First-principles data

With RPBE-D3//r2SCAN+rVV10, we obtain for Si(nPr)Cl3 adsorbed on hydroxylated α-Al2O3(0001), with 15.3 bridging OH per nm² (0.73 intact molecules per nm²) (remark: not checked against measurements) a binding energy to the surface (negative if bound) of -0.76 eV. With HSE06-D3//r2SCAN+rVV10, we obtain for AlMe2Cl adsorbed on bare diamond(100), with symmetric dimers (2×1) (0.99 intact molecules per nm²) (remark: the same calculation in r2SCAN+rVV10 missed its lab check; partly dissociated, with a bond stretched by over 18%; counts from the monomer, though the vapour can be largely dimers; at best metastable, as a reacted form is lower in r2SCAN+rVV10) a binding energy to the surface (negative if bound) of -1.59 eV. Calculations on gaseous TiC10H27N3Si in the saturated vapor over solid Ti2(C6H15NSi)2(NMe2)4 (C6H15NSi has SMILES CC[Si]([N-2])(CC)CC) (P21/c phase, molecular solid, 2 formula units in each primitive cell) with r2SCAN+rVV10//rev-vdW-DF2 (remark: the same calculation in rev-vdW-DF2 missed its lab check on differences between like compounds; melting and decomposition are ignored) yield a mole fraction at the temperature giving a vapor pressure of 1 Torr of 4.9e-14. Calculations on a Ga atom (neighbours O at 1.81, 1.83 and 1.84 Å; H at 1.62 Å; nearest metal Zn at 3.03 Å; 1.62 Å from the defect) at an O vacancy holding one H (charge +1; as H on metal; the missing O was bonded to 1 In, 1 Ga and 2 Zn; nearest metals Ga at 1.9 Å, Zn at 2.0 Å, In at 2.1 Å, Zn at 2.6 Å and Ga at 3.5 Å) in amorphous InGaZnO4 (cooled at 270 K/ps) with LAK on r2SCAN geometries (remark: such values missed their lab check; a learned potential made the glass) yield a quadrupole interaction constant C_Q of the ⁷¹Ga nucleus of -7.4 MHz and an asymmetry ηQ of the quadrupole coupling tensor of 0.78. Calculations on polar orthorhombic (Pca21) ZrO2 with Zn on 3.12% of the cation sites and compensating vacancies on 1.56% of the O sites ((001) layer strained biaxially by 0%, random alloy modelled by a single Zr31ZnO63 SQS, no domain walls, long axis as 1 and polarization direction as 3, fluorite taken as the nonpolar reference) with r²SCAN (remark: not checked against measurements) yield an e33 piezoelectric coefficient of -1.31 C/m², an e31 piezoelectric coefficient of -1.86 C/m², an e32 piezoelectric coefficient of -1.89 C/m², an e15 piezoelectric coefficient of -0.26 C/m² and an e24 piezoelectric coefficient of 0.69 C/m². With rev-vdW-DF2//r2SCAN+rVV10, we obtain for the reaction O-H* + MoO2Cl2 → O-MoO2Cl* + HCl at a full inhibitor layer of butanethiol (bound by BuSH + OH* → C4H9S* + H2O; 3.1 per nm²), less one molecule per cell, on amorphous Ta2O5 with 4.7 OH per nm² (1.27 nm² cell) (remark: not checked against measurements; one patch of a glass that a learned potential made; the separated products may be too high; the slab has a lower form) a ΔE_rxn (separated reactants → separated products) of -0.24 eV. Calculations on SiF4 on suspended monolayer hexagonal BN (0.74 intact molecules per nm²) with RPBE-D3//r2SCAN+rVV10 (remark: not checked against measurements) yield a binding energy to the surface (negative if bound) of -0.19 eV. With ωB97M(2)//PBE0-D3(BJ), we obtain for the gas-phase reaction SeMe(NHMe) → SeMe + NHMe (remark: not checked against measurements) a BDE at 298 K of 227.4 kJ mol⁻¹. Calculations on the Si(OH)3-N(SiH3)2 + H2SO4 reaction in water (Si–N bond breaking, silicon nitride cluster model) (3 extra explicit H2O, [preassociated etchant] = 1 M, associative mechanism) with ωB97M-V/SMD//B3LYP-D4 (remark: this method missed its lab check; ωB97M-V's Si-N barriers are far below those from measured etch rates) yield an electronic part (gas phase) of the Gibbs activation barrier at 25 °C of -136.1 kJ mol⁻¹, a ΔΔG‡_solv (continuum model, 25 °C) of 107.1 kJ mol⁻¹, a contribution of the zero-point energy change to the free energy of activation at 25 °C of 11.3 kJ mol⁻¹, a ΔH_therm contribution to ΔG‡(25 °C) of -1.0 kJ mol⁻¹ and a contribution of the entropy of activation to ΔG‡ at 25 °C (−TΔS‡) of 60.4 kJ mol⁻¹. With PBE0-D3(BJ) on r2SCAN+rVV10 geometries, we obtain for non-crystalline HfAl2O5 (5 cells, 112 atoms per cell) (remark: a learned potential made the glass) a computed median Γ–Γ gap including band-tail levels of 6.43 eV. With r²SCAN, we obtain for a Ga atom (bonded to 4 O; 2.84 Å from the defect) at an O vacancy (charge +2; the missing O was bonded to 1 In, 2 Ga and 1 Zn; nearest metals Ga at 2.4 Å, Zn at 2.5 Å, In at 2.5 Å, Ga at 2.8 Å and Ga at 3.6 Å) in amorphous InGaZnO_x (In/Ga/Zn molar ratio 1/2/1) (remark: not checked against measurements; a learned potential made the glass; without the cell's charged background, about 0.2 eV higher per unit of positive charge; with the core hole its sign may differ) a Ga 1s binding energy shift without final-state effects, relative to the Ga average in the defect-free film of -0.06 eV and an initial-state chemical shift of the Ga 1s XPS binding energy from the same atom's defect-free value of 0.03 eV. With B2GP-PLYP-D3(BJ)//ωB97X-D3(BJ), we obtain for the polar dissociation of an isolated IrCl3 molecule to IrCl2⁺ and Cl⁻ by electron impact (remark: not checked against measurements) a 0 K thermochemical threshold energy of 8.87 eV. Calculations on the N_O defect in a-In-Ga-Zn-O with a cation ratio of In:Ga:Zn = 4:1:1 (site: O, original coordination: 4 In (2.14, 2.18, 2.24, 2.40 Å)) with HISS (remark: a learned potential made the glass; not checked against measurements, and a related check on crystals missed; one site in one model) yield a (+/-) thermodynamic transition level below the conduction band edge of 0.98 eV and a (+/-) thermodynamic transition level above the valence band edge of 2.00 eV. With ωB97M-V//ωB97X-D3(BJ), we obtain for gaseous W(OH)⁺ (cation of: hydroxotungsten) a spin multiplicity of the ground state of 5. With ωB97M-V/SMD//B3LYP-D4, we obtain for acidic Zr–N hydrolysis of Zr(OH)3-NHZr(OH)3 (oxidized Zr nitride surface cluster) with H3O⁺(aq) (with 3 extra water molecules treated explicitly, 1 mol L⁻¹ etchant, via hydrolysis) (remark: this method missed its lab check; no saddle was found, so a constrained structure stands in for it; includes the metal's uptake of water; the metal may hold too few waters; forms with a further bridge, which can be much lower, were left out) a G(TS) − ΣG(isolated reactants) for Zr–N bond cleavage at 25 °C of -110.3 kJ mol⁻¹. With r2SCAN+rVV10, we obtain for the reaction O-H* + O-Hf(MeCp)2(OMe)* → (O)2Hf(MeCp)2* + MeOH (later ligand exchange; following O-H* + Hf(MeCp)2Me(OMe) → O-Hf(MeCp)2(OMe)* + CH4; the grafted Hf is bonded to one O of the surface) on amorphous SiO2 with 4.1 OH/nm² (surface supercell of 1.45 nm²) (remark: one patch of a glass that a learned potential made) a transition-state interatomic distance of the H–O bond made in the reaction of 1.24 angstrom, a transition-state interatomic distance of the Hf–O bond made in the reaction of 2.55 angstrom, a TS bond length of the O–H bond that is cleaved of 1.14 angstrom, a TS bond length of the Hf–O bond that is cleaved of 2.15 angstrom and a lower bound on ν_imag at the transition state of 112 cm^-1. Calculations on the aqueous cleavage of the In-O bond of In(OH)2(H2O)-OSn(OH)3 (a cluster model of an oxide of In, Ga, Zn or Sn, such as IGZO or ITO) by F⁻ (3 further explicit waters, etchant at 1 mol/L, a path on which the metal first binds the new group) with ωB97M-V/SMD//B3LYP-D4 (remark: this method missed its lab check; the metal has fewer neighbors than in many solids, so may react far more easily than its film; the metal may hold too few waters; ωB97M-V's barriers on metals are below measured ones; forms with a further bridge, which can be much lower, were left out) yield an electronic part (gas phase) of the Gibbs activation barrier at 25 °C of 76.9 kJ mol⁻¹, a ΔΔG‡_solv (continuum model, 25 °C) of -32.2 kJ mol⁻¹, a contribution of the zero-point energy change to the free energy of activation at 25 °C of -9.0 kJ mol⁻¹, a ΔH_therm contribution to ΔG‡(25 °C) of 0.4 kJ mol⁻¹ and a contribution of the entropy of activation to ΔG‡ at 25 °C (−TΔS‡) of -1.5 kJ mol⁻¹. With ωB97M-V/SMD//B3LYP-D4, we obtain for the fourth transition state in the aqueous cleavage of the Si-O bond of Si(OH)F2-OSi(OH)3 (a cluster model of SiO2) by HF2⁻ with NH4⁺ (3 further explicit waters, etchant at 1 mol/L, its parts already together, associative path; at this point: Si-O breaks) a Wiberg bond index (WBI) for the Si-O bond to the departing group of 0.14, a net atomic charge of the silicon centre from intrinsic atomic orbitals of 2.01 e and an IAO partial charge of the leaving oxygen atom of -0.89 e. With r2SCAN with semicore states, we obtain for a Zn atom (bonded to 4 O at 1.91 to 2.09 Å) in amorphous InGaZnO_x (In/Ga/Zn molar ratio 1/1/2) (quenched sample no. 3, free of defects) (remark: such values missed their lab check; a learned potential made the glass) a zinc-67 quadrupolar coupling C_Q of -23.1 MHz. With transition-state theory on optB88-vdW//r2SCAN+rVV10, we obtain for the reaction [C6H13S]* + Ru(EtCp)2 → EtCp* + [C6H13S]Ru(EtCp) (Ru(EtCp)2 = bis(ethylcyclopentadienyl)ruthenium) at a full inhibitor layer of hexanethiol (bound by HexSH → C6H13S* + ½ H2; 5.7 per nm²), less one molecule per cell, on clean Ru(0001) surface (1.57 nm² periodic slab, gas held at 10 Pa) (remark: not checked against measurements; an inhibitor lifts off the surface, over an unknown barrier; from a constrained structure, not a true saddle; includes a rearrangement of the surface; the final products' energy is unknown; the top may be a constrained point on the way into the layer; with estimated vibrations) a log10(r_net / s⁻¹) per site at 150 °C, competing reactions neglected of -33.2, a log10(r_net / s⁻¹) per site at 250 °C, competing reactions neglected of -27.2 and a log10(r_net / s⁻¹) per site at 350 °C, competing reactions neglected of -23.0. With PBEsol, we obtain for Gd-Ta co-doped m-Hf0.5Zr0.5O2 (P21/c), 6.25 cat% Gd and 6.25 cat% Ta (0 GPa, Hf14Zr14Gd2Ta2O64 quasirandom supercell, single configuration) (remark: not checked against measurements; 4f levels left out) a computed bandgap (counting any defect levels) of 3.51 eV. Calculations on adsorbed IrF4 on Al/Ir-terminated IrAl(110) with RPBE//rev-vdW-DF2 (remark: the same calculation in rev-vdW-DF2 missed its lab check) yield a ΔE_ads (negative for stable adsorption) of -3.60 eV and a formation energy (reference species: Ir(s), HF(g), H2(g)) of 0.76 eV. With LAK on r2SCAN geometries, we obtain for an O atom (bonded to 3 Ga at 1.92 to 2.03 Å) in amorphous Ga2O3 (a-Ga2O3) (quenched sample no. 2, free of defects) (remark: such values missed their lab check; a learned potential made the glass) an oxygen-17 quadrupolar coupling C_Q of 3.16 MHz. With ωB97M-V//ωB97X-D3(BJ), we obtain for gaseous AuI2 (name: gold diiodide) an I(5p) character of the attached electron's orbital at the anion's equilibrium geometry of 79 %, an Au(5d) character of the attached electron's orbital at the anion's equilibrium geometry of 21 % and a root-mean-square orbital radius r_rms of the excess electron (relaxed anion) of 2.7 angstrom. With PBEsol + Boltzmann transport, we obtain for C49 TiSi2 (remark: the same calculation in r2SCAN missed its lab check) an electron mean free path λ along a at 295 K, from the ρλ product and the phonon-limited resistivity of 13.8 nm, a λb at 295 K, electron mean free path from (ρλ)_b/ρph,b of 12.0 nm, an EMFP at 295 K, ∥ c (ρλ product / phonon-limited resistivity) of 14.2 nm, a λe along a (current-weighted, T = 295 K) of 15.1 nm, a current-weighted electron MFP along b at 295 K of 13.1 nm and a λe along c (current-weighted, T = 295 K) of 15.2 nm. Calculations on Al(C2H5)3 adsorbed on Al-terminated Al3Ta(110) with rev-vdW-DF2 (remark: this method missed its lab check on binding energies; some starts fell apart, so it may be short-lived) yield an adsorption free energy in the harmonic approximation at 200 °C and 10 Pa of 0.06 eV, an adsorption free energy in the harmonic approximation at 300 °C and 10 Pa of 0.36 eV and an adsorption free energy in the harmonic approximation at 400 °C and 10 Pa of 0.66 eV. With transition-state theory on ωB97M(2)//PBE0-D3(BJ), we obtain for the gas-phase reaction In(NEt2)3 → In(NHEt)(NEt2)2 + C2H4 (remark: not checked against measurements) a common logarithm of the unimolecular rate coefficient in the high-pressure limit (s⁻¹), 200 °C of -15.0, a common logarithm of the unimolecular rate coefficient in the high-pressure limit (s⁻¹), 300 °C of -10.0 and a common logarithm of the unimolecular rate coefficient in the high-pressure limit (s⁻¹), 400 °C of -6.5. Calculations on the gas-phase dissociative ionization e⁻ + WOCl4(NCMe) → WOCl4⁺ + MeCN + 2 e⁻ (NCMe: acetonitrile) with B2GP-PLYP-D3(BJ)//ωB97X-D3(BJ) (remark: not checked against measurements) yield a 0 K thermochemical threshold energy of 11.10 eV. With binary-encounter-Bethe (BEB) theory on Hartree-Fock orbitals with an ωB97M-V threshold, we obtain for gaseous Ta(iPr)Cl4 (name: tetrachloro(isopropyl)tantalum) (remark: not checked against measurements; Hartree-Fock's electronic state may differ from DFT's) an electron-impact TICS at 10 eV of 0.000119 Å², an electron-impact TICS at 12 eV of 0.265 Å², an electron-impact TICS at 15 eV of 2.11 Å², an electron-impact TICS at 20 eV of 7.72 Å², an electron-impact TICS at 30 eV of 15.5 Å² and an electron-impact TICS at 50 eV of 22.0 Å². With r2SCAN + transition-state theory, we obtain for H_i defect in amorphous In-Ga-Zn oxide, cation ratio In:Ga:Zn = 5:1:3 (number of atoms: 168, sample index: 2) (remark: a learned potential made the glass; the activation energy is too high, to judge by measurements) an Ea from an Arrhenius fit of the defect diffusivity over 100–400 °C, charge state +1 of 1.63 eV and a log10 D0 (cm²/s), q = +1, 100–400 °C of -0.3. Calculations on the gas-phase reaction AsH2(NHMe) → AsH3 + HN=CH2 with CCSD(T)//PBE0-D3(BJ) (remark: not checked against measurements) yield a heat of reaction at 298 K (ΔH, negative if exothermic) of 67.5 kJ mol⁻¹. With r2SCAN + transition-state theory, we obtain for H_i defect in amorphous In-Ga-Zn oxide, cation ratio In:Ga:Zn = 4:2:3 (number of atoms: 168, sample index: 3) (remark: a learned potential made the glass; not checked against measurements) an isotope ratio of diffusion coefficients DH/DD at T = 100 °C of 3.4, an isotope ratio of diffusion coefficients DH/DD at T = 200 °C of 2.5, an isotope ratio of diffusion coefficients DH/DD at T = 300 °C of 2.1 and an isotope ratio of diffusion coefficients DH/DD at T = 400 °C of 1.8.